DFT results

We ran PBEsol on Al1 Co4 Nb1 (Pmma) (SL with (m, n) = (2, 2)) and found that its ρ_calc is 8.274 g/cm^3, its average nearest-neighbor distance is 2.440 Å, its unit cell dimension a is 4.667 Å, its lattice constant b is 4.618 Å, its c lattice constant is 6.622 Å and its average distance between Al and its 16 nearest neighbours is 2.754 Å.
We ran LDA on As1 Cs1 Cu3 K1 P1 Rb1 (R3m) (SL with (m, n) = (2, 2)) (remark: doubtful) and found that its me* is 0.55 m₀.
When Ir2 Ta1 V1 (P4/mmm) (SL with (m, n) = (1, 1)) is calculated with PBEsol, the average DOS within approximately ±0.4 eV of the Fermi level is 0.849 states/eV per atom.
We ran HSE06 on Co1 Ge6 Ni1 Pd1 Pt3 (Pm) and found that its computed bandgap is 0.00 eV.